Q: What does r2SCAN+rVV10 give for ScNi2Zn (space group P4/mmm) (on the lattice of TiNi2Zn)?
A: The DOS within ~0.2 eV of E_F is 0.456 states/eV per atom and the Fermi velocity averaged over the Fermi surface is 4.620 10⁵ m/s.

Q: What does r²SCAN give for NbCoGe (space group Pnma) (+2.25% uniaxial strain along [001], other dimensions held)?
A: The mean NN distance is 2.457 angstrom, the distance from cobalt to the closest atom in its first coordination shell is 2.352 angstrom and the largest Co–ligand distance in the first coordination shell is 3.006 angstrom.

Task: estimate the rVV10 result for CS2 (space group P42/mnm) (+2.25% biaxial strain in the (001) plane).
Answer: mean atomic volume 26.0 Å³ per atom

Task: estimate the rVV10 result for Fe7Pd (space group Pmmm).
Answer: ΔH_f 0.07 eV per atom

Task: estimate the r2SCAN50 result for HfZrSeO5 (space group #6) (-1.5% axial strain in the [010] direction).
Answer: calculated E_g^dir 4.323 eV

Task: estimate the PBEsol result for GaLuO3 (space group #160).
Answer: softest optical mode frequency at q = 0 (negative if unstable) 60.49 cm-1, one-third of the trace of the high-frequency dielectric tensor 5.078 and polarization-averaged long-wavelength refractive index 2.253

Task: estimate the AM05 result for Y3AlO6 (space group #146) (under 12 GPa).
Answer: electron effective mass m* 0.69 m₀

Q: What does HSEsol give for NbHfPt2Se8 (space group #12) (using the NbHfPt2S8 cell parameters)?
A: The DOS within ~0.4 eV of E_F is 0.211 states/eV per atom.

Q: What does PBEsol+SOC give for Mn2CrSi (space group #139) (remark: doubtful)?
A: The DOS within ~0.2 eV of E_F is 1.092 states/eV per atom, the max. atomic spin moment m_s is 1.694 μ_B and the maximum absolute site-resolved orbital moment m_orb is 0.007 μ_B.

Q: What does HSE06 give for Au2InBi (space group #123) (-0.75% axial strain in the [100] direction)?
A: The calculated band gap is 0.00 eV.

Q: What does MACE-MPA-0 (machine-learned potential) give for HfZr3Co4Fe4In4 (space group P-43m)?
A: The incompressibility is 127 GPa.

Task: estimate the GFN1-xTB (tight binding) result for AlB5N4P2 (space group P-6m2) (remark: without LO-TO splitting).
Answer: highest Γ-point phonon frequency 1300 cm-1

Task: estimate the PBEsol result for Mn2Fe5Pt (space group #99).
Answer: net magnetic moment μ 1.89 μ_B/atom

Task: estimate the sX-LDA result for LuCuO3 (space group Pbcm) (+2.25% shear strain between [010] and [001]).
Answer: E_onset (α = 10 μm⁻¹) 3.162 eV, spectral reflectance at 589 nm 20.29 %, n(589 nm) 2.639, extinction coefficient k at 589 nm 0.000, n(193 nm) 1.592 and extinction coefficient k at 193 nm 0.569

Task: estimate the LDA result for In2ZrI6 (space group #148) (remark: doubtful: it includes the strain energy of another functional's geometry).
Answer: ΔH_f -1.18 eV per atom

Task: estimate the LDA result for C8H6Cl4 (space group #2) (using the C8H6Br4 cell parameters).
Answer: electron effective mass m* 3.58 m₀

Task: estimate the HSE06 result for YPdP (space group #187).
Answer: ΔH_f -1.47 eV per atom

Q: What does PET-OMat-S (machine-learned potential) give for Co5Si6 (space group #71)?
A: The ΔH_f is -0.41 eV per atom.

Task: estimate the GW (G0W0 from PBE) result for Sr2MgSO6 (space group #225).
Answer: calculated E_g^dir 4.564 eV

Q: What does r2SCAN+rVV10 give for carbon diselenide (CSe2) (space group #194)?
A: The ΔH_f is 1.66 eV per atom.

Q: What does r²SCAN give for Al6N2P3As (space group #156)?
A: The Hill-averaged shear modulus G_H is 50.35 GPa, the Hill Young's modulus E_H is 130.1 GPa, the C11 is 163.9 GPa, the C12 is 74.37 GPa, the C13 is 59.46 GPa and the C33 is 226.6 GPa.

Task: estimate the r2SCAN+D3(BJ) result for C4H9P7 (space group #11).
Answer: volumetric mass density 1.647 g/cm3, mean NN distance 1.386 angstrom, cell length a 8.516 angstrom, unit-cell edge length b 5.462 angstrom, c lattice constant 12.03 angstrom and β angle of the conventional unit cell 99.23 deg

Q: What does r²SCAN give for NaHg2GaS4 (space group P1)?
A: The hole eff. mass (directional harmonic avg.) is 0.493 m₀.

Q: What does PBEsol give for Hf3ZrO8 (space group #6)?
A: The mean atomic volume is 9.7 Å³ per atom.